{"formula": "Si3Ge:V (P-4m2, [V] = 7.5×10²⁰ cm⁻³, 2.08% of Si sites)", "case": "ordered alloy, periodic array of neutral dopants, site beside 2 Si and 2 Ge, at the undoped r2SCAN lattice, third-lowest competing form, moved to the site beside 4 Si, site symmetry -42m", "xc": "DFT (r2SCAN)", "remark": "not checked against measurements", "energy relative to the preferred form with site symmetry mm2 [eV]": 0.21, "mean nearest-neighbor distance of V [Å]": 2.434, "displacement of V from the lattice site [Å]": 0.00, "magnetic moment per dopant [μB]": 1.13}